Simulation summary

compound; symmetry; system; theory; result; measured
TaBe2C2; P-3m1; no spin; r²SCAN; "density 8.64 g/cm³; cohesive energy 6.58 eV/atom; states at Fermi level 0.12 per eV per atom"; -
Ru2VSb; Fm-3m; -; r²SCAN; "density 10.33 g/cm³; energy above competing phases 72 meV/atom; cohesive energy 5.17 eV/atom"; -
Co2Ge3Se4S4; I-4; -; r²SCAN; "density 4.27 g/cm³; energy above competing phases 71 meV/atom; cohesive energy 3.65 eV/atom"; -
MoCl4; P-31m; -; r2SCAN+U+rVV10; "density 3.14 g/cm³; energy above competing phases 5 meV/atom"; MoCl4 (α, P-31c): density 3.192 g/cm³
FeTiO3; Cc; -; r2SCAN+U; "density 4.70 g/cm³; energy above competing phases 65 meV/atom"; FeTiO3 (ilmenite, R-3): density 4.7 g/cm³ (from specific gravity)
Tl4SnSe3; I4/mcm; -; HSE06+D3; "density 9.19 g/cm³; energy above competing phases 20 meV/atom"; Tl4SnSe3 (tetragonal, P4/ncc): density 8.43 g/cm³ (calculated from lattice parameters, X-ray)
K2NaSb; P63/mmc; -; GGA-PBE; "density 2.40 g/cm³; energy above competing phases -18 meV/atom; cohesive energy 1.83 eV/atom"; -
BaGa2Se4; P4/nbm; -; GGA-PBE; "density 4.69 g/cm³; energy above competing phases -45 meV/atom; cohesive energy 3.62 eV/atom"; BaGa2Se4 (SrAl2Se4 type, Cccm): density 4.78 g/cm³ (directly measured density)
TaB; Pnma; -; GGA-PBE; "density 14.00 g/cm³; energy above competing phases -60 meV/atom; cohesive energy 8.01 eV/atom; states at Fermi level 0.20 per eV per atom"; TaB (orthorhombic, Cmcm): density 14.2 g/cm³ (298 K)
K5Mo4Re7O31; Amm2; -; r²SCAN; "density 6.82 g/cm³; energy above competing phases 45 meV/atom; cohesive energy 5.53 eV/atom; states at Fermi level 0.26 per eV per atom"; -
Mg2Mn3Si5N10; Cm; -; r²SCAN; "density 3.84 g/cm³; energy above competing phases 56 meV/atom; cohesive energy 5.33 eV/atom"; -
CsRhP; P4/nmm; NM calculation; r2SCAN+rVV10; "density 4.71 g/cm³; cohesive energy 4.11 eV/atom; states at Fermi level 0.544 per eV per atom"; -
Na4SiS4; P-421c; -; GGA-PBE; "density 2.00 g/cm³; cohesive energy 3.43 eV/atom"; -
SrPdSb; Pnma; -; GGA-PBE; "density 6.91 g/cm³; energy above competing phases 12 meV/atom; cohesive energy 3.56 eV/atom; states at Fermi level 0.57 per eV per atom"; -
PbYO2Br; I4mm; -; r2SCAN+rVV10; "density 6.74 g/cm³; energy above competing phases 82 meV/atom; cohesive energy 5.41 eV/atom"; -
Mg2PtZnIn2; F222; -; GGA-PBE; "density 7.42 g/cm³; energy above competing phases 28 meV/atom; cohesive energy 2.71 eV/atom; states at Fermi level 0.32 per eV per atom"; -
Rb2Ac3AsS4; R-3m; -; r2SCAN+rVV10; "density 5.36 g/cm³; energy above competing phases 8 meV/atom; cohesive energy 4.95 eV/atom"; -
LuCo2P2; I4/mmm; -; r²SCAN; "density 8.92 g/cm³; cohesive energy 5.11 eV/atom; states at Fermi level 0.37 per eV per atom"; -
In5S5Cl; P21/m; -; r2SCAN+rVV10; "density 4.88 g/cm³; energy above competing phases 0 meV/atom; cohesive energy 3.53 eV/atom"; -
Sr2Co2O5; P4/nbm; -; r2SCAN+U; "density 5.31 g/cm³; energy above competing phases 42 meV/atom"; -
NaCdAs; P4/nmm; -; GGA-PBE; "density 4.79 g/cm³; energy above competing phases 21 meV/atom; cohesive energy 1.97 eV/atom; states at Fermi level 0.00 per eV per atom"; -
Gd2Si2O7; C2/m; -; GGA-PBE; "density 5.29 g/cm³; energy above competing phases -10 meV/atom; cohesive energy 6.66 eV/atom"; Gd2Si2O7 (phase not stated): density 5.34 g/cm³
MnPd2Sn3; P-4m2; -; r²SCAN; "density 8.11 g/cm³; energy above competing phases -4 meV/atom; cohesive energy 3.89 eV/atom; states at Fermi level 0.33 per eV per atom"; -
NaHSe; Ama2; -; r²SCAN; "density 2.27 g/cm³; energy above competing phases 6 meV/atom; cohesive energy 2.68 eV/atom"; -
HfTaCo2; Fm-3m; -; r²SCAN; "density 13.11 g/cm³; energy above competing phases 44 meV/atom; cohesive energy 6.21 eV/atom; states at Fermi level 0.80 per eV per atom"; -
ScAl3O6; R3; -; r²SCAN; "density 4.00 g/cm³; energy above competing phases 56 meV/atom; cohesive energy 6.57 eV/atom"; -
Sc5Mn3Fe2Ni20; C2; -; r²SCAN; "density 7.37 g/cm³; energy above competing phases 26 meV/atom; cohesive energy 4.73 eV/atom; states at Fermi level 0.89 per eV per atom"; -
LaTaO3(TeO3); C2/m; NM calculation; GGA-PBE; "density 7.17 g/cm³; cohesive energy 6.18 eV/atom"; -
Ba3ScS4Cl; I4/mcm; -; GGA-PBE; "density 3.99 g/cm³; energy above competing phases 34 meV/atom; cohesive energy 4.75 eV/atom"; -
KAuSn2; I-42m; -; r2SCAN+rVV10; "density 5.42 g/cm³; energy above competing phases 88 meV/atom; cohesive energy 3.11 eV/atom"; -
UTcC2; Pnma; -; r²SCAN; "density 12.13 g/cm³; energy above competing phases -6 meV/atom; cohesive energy 7.01 eV/atom; states at Fermi level 0.50 per eV per atom"; -
TiNbPd; Pnma; -; r²SCAN; "density 8.23 g/cm³; energy above competing phases 133 meV/atom; cohesive energy 5.31 eV/atom; states at Fermi level 0.86 per eV per atom"; -